MgZnO2 (Pmc21) with Ge on 3.12% of the Mg sites (6.6×10²⁰ cm⁻³), ordered alloy, periodic array of neutral dopants, at the undoped r2SCAN lattice, no spin-orbit coupling by r²SCAN (remark: not checked against measurements) -> doping-induced shift of the lowest sublevel of the split valence band edge -0.195 eV, weight of the lowest split VBM level in the spectral function 12 %, Ev(doped) − Ev(undoped) for the second-lowest sublevel of the split edge 0.000 eV, SW of the 2nd-lowest VBM sublevel 69 %, shift of the third-lowest valence-band-edge sublevel upon doping 0.263 eV, spectral weight of level 3 (third-lowest in energy) of the split valence band edge 10 %
atomic hydrogen adsorbed on molybdenum (321) with iodine preadsorbed at 6.3 atoms/nm², 1.11 nm² cell by rev-vdW-DF2 (remark: this method missed its lab check on clean surfaces) -> reaction energy of formation from gaseous H2 -0.60 eV, ΔΔE_ads vs. clean surface (positive = weaker binding) 0.16 eV
4H-SiC (P63mc) with Se on 2.78% of the Si sites (1.3×10²¹ cm⁻³), periodic array of neutral dopants, site beside 4 C (quasi-cubic), at the undoped r2SCAN lattice, site symmetry 3m by r²SCAN (remark: not checked against measurements; another form is close in energy, and other methods may prefer it) -> average distance from Se to its nearest neighbors 2.088 Å, shortest distance from Se to an atom in its first coordination shell 2.087 Å, longest first-neighbour distance around the selenium atom 2.089 Å, Se off-centering distance 0.01 Å, mean radius R1 of the replaced atom's first coordination shell in the dopant-free host 1.885 Å, mean lattice strain Δa/a on cell relaxation 0.410 %
Cl migration toward the Si-terminated (10-12) face of NbSi2 from below, 1.0 Cl atoms/nm², from its most stable site 2.15 to 4.3 Å deep to that up to 2.15 Å deep by BEEF-vdW on rescaled rev-vdW-DF2 geometries (remark: not checked against measurements; metastable, as a structure with a displaced host atom lies over 1 eV lower; the saddle leads to a state with a displaced host atom; not the effective barrier, as the route passes a lower minimum that would trap the atom) -> saddle-point energy relative to the initial site, ZPE not included 0.61 eV
lone Ga ad-atom on Cu(100) by GGA-PBEsol (remark: the same calculation in r2SCAN+rVV10 missed its lab check on barriers) -> ΔE_hop, easy direction 0.454 eV, surface exchange barrier 0.800 eV
CuAl2 in I4/mcm, C16 structure by r²SCAN -> unit-cell edge length a 5.986 Å, cell parameter along the c axis 4.807 Å; vs measured: a = 6.064, c = 4.874 Å (C16, Kossel technique)
a-InGaZnO (In:Ga:Zn = 1:1:4), O atom (bonded to 1 In and 3 Zn; 3.01 Å from the defect) at interstitial H (charge -1; as H on metal; nearest metals Zn at 1.6 Å, Zn at 1.7 Å, In at 2.9 Å, In at 2.9 Å and Zn at 3.0 Å) by r²SCAN (remark: such values missed their lab check; a learned potential made the glass; usually not the lowest form at this charge) -> ¹⁷O NMR quadrupolar coupling parameter C_Q -2.05 MHz, EFG asymmetry parameter η 0.83
amorphous In-Ga-Zn oxide (In:Ga:Zn = 2:3:1), hydroxyl's O at interstitial H (charge +1) by r²SCAN with a full core hole (remark: such values missed their lab check; a learned potential made the glass; some sites aren't minima in HSE06; some sites include a lasting rearrangement of the glass) -> O K-edge onset (σ = 0.25 Mb, 1 eV broadening, calibrated to expt. ZnO peak, avg. of 34 sites) 533.67 eV, photon energy at which the O K-edge absorption cross-section rises to 0.25 Mb (lowest of 34 sites, 1 eV broadening, calibrated on the experimental ZnO peak) 533.01 eV, upper end of the range of oxygen K-edge onsets across 34 sites (defined at 0.25 Mb, 1 eV spectral broadening, energy axis calibrated with the measured ZnO peak) 534.59 eV, 1σ spread in the O K-edge onset energy across 34 sites 0.39 eV, photon energy at which the O K-edge absorption cross-section rises to 0.25 Mb (mean of the 4 sites where the absorber is bonded to 2 Ga, 1 eV broadening, calibrated on the experimental ZnO peak) 534.00 eV, mean E_onset at the O K edge (3 sites bonded to 2 In + 1 Zn, threshold 0.25 Mb, broadening 1 eV, calibrated to expt. ZnO peak) 533.17 eV
SiO2-covered Si3N4, added Se atom (bonded to 2 Si at 2.09 to 2.24 Å with an angle of 96°; 4.2 Å into the amorphous Si3N4 from the interface) at an N dangling bond (backed by two Si) with Se in place of the N (charge 0; 4.2 Å into the amorphous Si3N4 from the interface) in a stack by HSE06 ΔSCF (remark: atoms' shifts narrowly missed their lab check; one small model of the interface) -> Se 3d core-electron binding energy shift (ΔCEBE) from gas-phase H2Se (vacuum-level reference) to the solid (amorphous Si3N4 VBM reference) -9.42 eV
interstitial H near the HfSiO4/Si(001) interface, 0.1 Å into the Si from interface 1, the upper (001) face of Si against HfSiO4, bonded to 1 O at charge +1, bonded to 1 Si at charge -1, Fermi level at the VBM of Si, against H2 molecules by r²SCAN (remark: one site in one model; its depth differs with its charge; not checked against measurements) -> ΔEf, charge state -1 1.29 eV
NiSi2 in Fm-3m, Sc migration by the vacancy mechanism, starting from Sc on Ni's site and a vacancy of Ni, whose lowest pair has Sc moved to Si's site by RPBE on r²SCAN geometries (remark: the same calculation in r2SCAN missed its lab check; an upper bound) -> diffusion activation energy at constant vacancy concentration 1.37 eV
rocksalt MgO, Ga_Mg–Na_Mg, charge -1, spin 1/2, about C2v symmetry, nucleus: Ga with 6 O at 2.08 to 2.29 Å, part of the defect and with the most spin by HSE (remark: this charge is never the stable one; the sign means little, as η is near 1) -> ⁶⁹Ga quadrupole coupling constant 4.56 MHz, EFG asymmetry parameter η 0.96
Ni in Fm-3m, migration of the I interstitial, ferromagnetic, at rest I takes a site of Ni and pushes that atom out, under 1 bar each of HI and H2, as if the solution stayed dilute and no compound formed by RPBE + harmonic transition-state theory (remark: not checked against measurements; the lowest interstitial has a host atom off its site, which may take a high barrier to reach; in the undisturbed crystal it would dissolve less, bind to vacancies more strongly and perhaps move faster; the small cell strains the interstitial, raising its energy; the small cell strains the saddle, raising its energy) -> log10 permeability in atoms/(m·s) at 100 °C -84.7, log10 permeability in atoms/(m·s) at 400 °C -39.2, log10 permeability in atoms/(m·s) at 800 °C -18.0
AlTa2C in P6_3/mmc, vanadium diffusing by the vacancy mechanism, on Al's site, paired with a vacancy of Al by optB86b-vdW on r²SCAN geometries (remark: not checked against measurements; a lower resting form in this method isn't counted; activation energies built on it missed their lab check) -> Em in the (001) plane 1.09 eV, maximum saddle-point energy of the dopant-moving jumps, with the lowest dopant–vacancy pair as zero 1.09 eV
intermediate formed when WH3Cl2 undergoes gas-phase ligand exchange with AlH3 to yield WH4Cl and AlH2Cl, doublet, with both the old and the new bonds by ωB97X-D3(BJ) -> α minus β electron population on the first reactant's atoms 0.92
baddeleyite (ZrO2), C_i defect, net spin 0 μB at charge 0 and 1 μB at charge -1, in a metastable form at charge 0 by HSE (remark: one charge is never the lowest (negative U)) -> ε(0/−) − Ev 3.70 eV, Ec − ε(0/−) 1.59 eV
a-Ga-Zn-O (cation ratio Ga:Zn = 1:1), O atom (bonded to 2 Ga and 2 Zn; 2.88 Å from the defect) at interstitial H (charge -1; as a hydroxyl; nearest metals Zn at 2.5 Å, Zn at 2.6 Å, Zn at 3.0 Å, Ga at 3.0 Å and Zn at 3.2 Å) by LAK on r²SCAN geometries (remark: such values missed their lab check; a learned potential made the glass; metals trap two of the electrons) -> ¹⁷O NMR quadrupolar coupling parameter C_Q -3.70 MHz
(10-10)-oriented LaCl3 surface, reaction La(OH)2* + Cl* → La vacancy + LaCl(OH)2(g) at a top La atom (originally bonded to 8 Cl), 1.96 nm² cell by r²SCAN+rVV10 (remark: not checked against measurements) -> desorption energy (E_des) of the etch product 5.53 eV
Ge(100)-2×1 with the dangling bond of every dimer atom saturated by one H, etch step (*Ge)2(*GeH)GeH + NF2(g) → (*Ge)2(*GeH)Ge• + NHF2(g) (NF2• taking H), 1.28 nm² cell by r²SCAN+rVV10 (remark: this method missed its lab check on barriers; semilocal DFT tends to lower or remove radicals' barriers) -> barrier height ΔE‡ above the adsorbed pre-reaction complex 0.27 eV, saddle-point energy relative to the separated-reactant asymptote 0.11 eV, energy barrier for the back reaction from the adsorbed product complex 0.47 eV, max(E_later − E_earlier) over all pairs of states on the reaction pathway, desorption included 0.28 eV
BCl3 adsorbed on GaAs(110), with one OH on each top Ga and one H on each top As, coverage 0.74 per nm², intact by HSE06-D3//r²SCAN+rVV10 (remark: not checked against measurements; the surface is metastable, as it has a lower form; at best metastable, as a reacted form is lower in r2SCAN+rVV10) -> binding energy to the surface (negative if bound) -1.88 eV
reaction Ru(C6H6)(chd)* → Ru(cyclo[CH2CHCHCHCHCH])(C6H6)* + H* on Al-terminated RuAl(100) precovered with 22.3 Ru per nm², 1.61 nm² cell, chd: 1,3-cyclohexadiene by r²SCAN+rVV10//rev-vdW-DF2 (remark: the same calculation in rev-vdW-DF2 missed its lab check on clean surfaces' barriers; the barrier may be far too high, as the path may not begin at the reactant's lowest pose; the saddle has no imaginary mode on a rigid slab; the program warned about an electronic state; the search may have missed a lower arrangement of the layer; DFT didn't follow the whole path; it binds differently on the clean surface) -> TS energy shift, covered minus clean surface, gas-referenced -5.86 eV
low-k OSG Si-O scission by 2 HF (aqueous, cluster model Si(OSiH3)(CH3)2-OSiH3), 3 further explicit waters, etchant at 1 mol/L, its parts already together, direct path with no adduct by ωB97M-V/C-PCM//B3LYP-D4 (remark: this method missed its lab check; the change with temperature is unreliable) -> log10 of the Eyring rate constant per bond (s⁻¹) at 80 °C and 1 M preassociated etchant -2.0
the reaction SiCl2CH3* → SiClCH3* + Cl* on Si/Ti-terminated C54-TiSi2(131) (axes a < b < c) by harmonic transition-state theory on rev-vdW-DF2 (remark: this method missed its lab check on barriers) -> 200 °C forward rate constant, log10(k/s⁻¹) 12.4, 300 °C forward rate constant, log10(k/s⁻¹) 12.5, 400 °C forward rate constant, log10(k/s⁻¹) 12.6, log10 of the reverse reaction rate per site in s⁻¹ at unit coverages and 300 °C 8.2
SiO2-covered Si(001), O atom (bonded to 2 Si at 1.60 to 1.66 Å with an angle of 136°; 3.4 Å from the defect's centre; 0.6 Å into the Si from the interface) at a Si dangling bond (backed by three Si, a model of the Pb1 centre) with As in place of the Si (charge 0; 0.5 Å into the Si from the interface) in a stack by r²SCAN ΔSCF on HSE06 geometries (remark: atoms' shifts narrowly missed their lab check; one small model of the interface) -> O 1s chemical shift relative to the same atom in the absence of the defect 0.07 eV